Σ27 (115)[1-10] symmetric tilt grain boundary in rock-salt TaC | DFT-PBEsol (remark: not checked against measurements) | work of separation, W_sep: 3.02 J m-2
β-Ga2O3 (-312)-TB | DFT-HSE06 (remark: not checked against measurements; a lower structure may exist) | work of separation, W_sep: 1.47 J m-2
Σ13(320)[001] symmetric tilt GB in fcc Cu | DFT-PBEsol (remark: not checked against measurements) | work of separation, W_sep: 3.16 J m-2
Σ3 (10-10) twin boundary in corundum Al2O3 | DFT-HSE06 (remark: not checked against measurements) | work of separation, W_sep: 4.25 J m-2
the (32-52) twin boundary in WC-type TaN | DFT-r2SCAN (remark: not checked against measurements) | work of separation, W_sep: 4.11 J m-2
the Σ51 (117)[1-10] symmetric tilt grain boundary in fcc Rh | DFT-r2SCAN (remark: not checked against measurements) | work of separation, W_sep: 4.00 J m-2
Σ43 (761)[-111] symmetric tilt grain boundary in bcc Nb | DFT-PBEsol (remark: not checked against measurements) | work of separation, W_sep: 4.07 J m-2
hcp Ru(0001)/15.8 O atoms per nm²/hcp Ru(0001) junction, bottom layer named first, in-plane close-packed directions parallel | RPBE (remark: the same calculation in r2SCAN missed its lab check; an idealized interface; a small or negative work is unsure) | W_sep at the weakest cut: 0.10 J m-2